Computed values

According to PBE0-D3(BJ)//ωB97X-D3(BJ), gaseous SiF(OEt) (name: ethoxofluorosilicon) (remark: not checked against measurements) has a vertical ionization energy of 9.86 eV and an adiabatic ionization energy of 9.19 eV. According to PBE0-D3(BJ)//ωB97X-D3(BJ), gaseous RuOF (name: fluorooxoruthenium) (remark: not checked against measurements; a ground state's spin is unsure) has a vertical ionization energy of 9.29 eV, an adiabatic ionization energy of 9.16 eV, a vertical electron affinity EA_v of 1.81 eV, an AEA of 2.14 eV and a first VDE of the corresponding monoanion of 2.78 eV. According to ωB97M-V//ωB97X-D3(BJ), gaseous SnI3 (name: tin triiodide) (remark: not checked against measurements) has a vertical ionization energy of 8.31 eV, an adiabatic ionization energy of 7.74 eV and an AEA of 3.91 eV. At the r²SCAN-D4//ωB97X-D3(BJ) level, gaseous Ru(allyl)Cl(CO)3 (name: (allyl)tricarbonylchlororuthenium) (remark: not checked against measurements) shows a vertical ionization energy of 9.07 eV, an adiabatic ionization energy of 8.52 eV, an EA_ad (rearranged anion structure) of 1.40 eV and a vertical detachment energy of the rearranged negative ion of 2.72 eV. At the r²SCAN-D4//ωB97X-D3(BJ) level, gaseous CH2FCH2F (name: 1,2-difluoroethane) (remark: this method's mean absolute error is over its lab check's limit) shows a vertical ionization energy of 11.80 eV. According to B2GP-PLYP-D3(BJ)//ωB97X-D3(BJ), gaseous IrO2Cl (name: chlorodioxoiridium) (remark: not checked against measurements; the double hybrid and the other functionals disagree; spin-contaminated) has a vertical ionization energy of 11.35 eV. At the r²SCAN-D4//ωB97X-D3(BJ) level, gaseous SiF3(Me-amd) (name: (N,N'-dimethylacetamidinato)trifluorosilane) (remark: not checked against measurements) shows a vertical ionization energy of 8.60 eV and an adiabatic ionization energy of 8.24 eV. At the ωB97M-V//ωB97X-D3(BJ) level, gaseous Ir(EtCp)(C2H4)2 (name: (ethylcyclopentadienyl)bis(ethylene)iridium) (remark: not checked against measurements) shows a vertical ionization energy of 7.41 eV and an adiabatic ionization energy of 6.83 eV. At the PBE0-D3(BJ)//ωB97X-D3(BJ) level, gaseous SiHMe(OEt)2 (name: diethoxy(methyl)silane (DEMS)) (remark: not checked against measurements) shows a vertical ionization energy of 9.72 eV and an adiabatic ionization energy of 9.21 eV. According to PBE0-D3(BJ)//ωB97X-D3(BJ), gaseous EtPO3H2 (name: ethylphosphonic acid) has a vertical ionization energy of 10.57 eV. According to B2GP-PLYP-D3(BJ)//ωB97X-D3(BJ), gaseous La(SMe)3 (name: tris(methanethiolato)lanthanum) (remark: not checked against measurements) has a vertical ionization energy of 8.57 eV, an adiabatic ionization energy of 7.62 eV, a vertical electron affinity EA_v of 0.87 eV, an AEA of 0.96 eV and a first VDE of the corresponding monoanion of 1.01 eV. At the PBE0-D3(BJ)//ωB97X-D3(BJ) level, gaseous CuClBr (name: bromochlorocopper) shows a vertical ionization energy of 10.55 eV.